First-principles data

r²SCAN+rVV10 run on Th diffusion in bulk Ir (remark: the same calculation in r2SCAN missed its lab check) finished: migration energy of the substitutional thorium–iridium vacancy complex = 2.64 eV